Computed values

BaYMnO<sub>4</sub> [#62]; r2SCAN+U shifted to the HSE06 gap; long-wavelength refractive index 2.22; electronic contribution to the dielectric constant 4.91; birefringence in the long-wavelength limit 0.155; optical anisotropy Δn (589 nm) 0.456; E<sub>onset</sub> (direct absorption, α = 1/μm) 1.99 eV; calculated onset energy in excess of the band gap E<sub>g</sub> 0.00 eV
C<sub>10</sub>H<sub>10</sub>F<sub>2</sub>N<sub>2</sub>O<sub>4</sub> [#4]; r2SCAN+rVV10 shifted to the HSE06 gap; long-wavelength refractive index 1.66; electronic contribution to the dielectric constant 2.75; refractive index at 589 nm 1.69; birefringence in the long-wavelength limit 0.271; optical anisotropy Δn (589 nm) 0.303; Abbe coefficient 35
Na<sub>3</sub>Ca<sub>2</sub>TaO<sub>6</sub> [#70]; r2SCAN shifted to the HSE06 gap; long-wavelength refractive index 1.81; electronic contribution to the dielectric constant 3.28; refractive index at 589 nm 1.84; birefringence in the long-wavelength limit 0.022; optical anisotropy Δn (589 nm) 0.023; Abbe coefficient 39
RbGaPaBr<sub>6</sub> [#163]; r2SCAN+rVV10 shifted to the HSE06 gap; long-wavelength refractive index 1.76; electronic contribution to the dielectric constant 3.09; refractive index at 589 nm 1.79; birefringence in the long-wavelength limit 0.050; optical anisotropy Δn (589 nm) 0.057; Abbe coefficient 32
Cs<sub>2</sub>NaAlBi<sub>2</sub> [#72]; r2SCAN+rVV10 shifted to the HSE06 gap; long-wavelength refractive index 2.94; electronic contribution to the dielectric constant 8.63; refractive index at 589 nm 3.61; birefringence in the long-wavelength limit 0.257; optical anisotropy Δn (589 nm) 0.434; E<sub>onset</sub> (direct absorption, α = 1/μm) 1.34 eV
Li(NH<sub>3</sub>)<sub>2</sub>NH<sub>2</sub> [#20]; r2SCAN+rVV10 shifted to the HSE06 gap; long-wavelength refractive index 1.57; electronic contribution to the dielectric constant 2.46; refractive index at 589 nm 1.59; birefringence in the long-wavelength limit 0.048; optical anisotropy Δn (589 nm) 0.059; Abbe coefficient 42
Li<sub>2</sub>NpSnSe<sub>4</sub> [#10]; r2SCAN shifted to the HSE06 gap; long-wavelength refractive index 3.23; electronic contribution to the dielectric constant 10.4; refractive index at 589 nm 2.97; birefringence in the long-wavelength limit 0.690; optical anisotropy Δn (589 nm) 0.123; E<sub>onset</sub> (direct absorption, α = 1/μm) 0.65 eV
Ca₂ScGaSe₅ [Cmc2₁, No. 36]; r2SCAN shifted to the HSE06 gap; long-wavelength refractive index 2.57; electronic contribution to the dielectric constant 6.63; refractive index at 589 nm 2.80; birefringence in the long-wavelength limit 0.065; optical anisotropy Δn (589 nm) 0.114; E<sub>onset</sub> (direct absorption, α = 1/μm) 2.45 eV
CsAgHgSe<sub>2</sub> [#67]; r2SCAN+rVV10 shifted to the HSE06 gap; long-wavelength refractive index 2.48; electronic contribution to the dielectric constant 6.15; refractive index at 589 nm 2.77; birefringence in the long-wavelength limit 0.042; optical anisotropy Δn (589 nm) 0.157; E<sub>onset</sub> (direct absorption, α = 1/μm) 2.40 eV
Na<sub>6</sub>U<sub>2</sub>Mo<sub>4</sub>O<sub>21</sub> [#2]; r2SCAN shifted to the HSE06 gap + SOC; long-wavelength refractive index 1.93; electronic contribution to the dielectric constant 3.72; refractive index at 589 nm 1.98; birefringence in the long-wavelength limit 0.052; optical anisotropy Δn (589 nm) 0.068; Abbe coefficient 26
FePoBr6 [P-1]; r2SCAN+U+rVV10 shifted to the HSE06 gap; long-wavelength refractive index 2.28; electronic contribution to the dielectric constant 5.22; refractive index at 589 nm 2.47; birefringence in the long-wavelength limit 0.164; optical anisotropy Δn (589 nm) 0.180; Abbe coefficient 8.1
Ca2PdF6 [P42/mnm]; r2SCAN shifted to the HSE06 gap; long-wavelength refractive index 1.49; electronic contribution to the dielectric constant 2.23; refractive index at 589 nm 1.51; birefringence in the long-wavelength limit 0.033; optical anisotropy Δn (589 nm) 0.034; Abbe coefficient 57
Ba3FeO4 [R-3c]; r2SCAN+U shifted to the HSE06 gap; long-wavelength refractive index 2.00; electronic contribution to the dielectric constant 4.00; refractive index at 589 nm 2.06; birefringence in the long-wavelength limit 0.041; optical anisotropy Δn (589 nm) 0.067; Abbe coefficient 21
CaMnF5 [C2/c]; r2SCAN+U shifted to the HSE06 gap; long-wavelength refractive index 1.47; electronic contribution to the dielectric constant 2.17; refractive index at 589 nm 1.49; birefringence in the long-wavelength limit 0.081; optical anisotropy Δn (589 nm) 0.085; Abbe coefficient 53
C16H4F10N4 [P-1]; r2SCAN+rVV10 shifted to the HSE06 gap; long-wavelength refractive index 1.79; electronic contribution to the dielectric constant 3.21; refractive index at 589 nm 1.86; birefringence in the long-wavelength limit 0.573; optical anisotropy Δn (589 nm) 0.684; Abbe coefficient 14
CuAlBr<sub>2</sub>Cl<sub>2</sub> [#5]; r2SCAN+rVV10 shifted to the HSE06 gap; long-wavelength refractive index 1.80; electronic contribution to the dielectric constant 3.22; refractive index at 589 nm 1.82; birefringence in the long-wavelength limit 0.019; optical anisotropy Δn (589 nm) 0.020; Abbe coefficient 38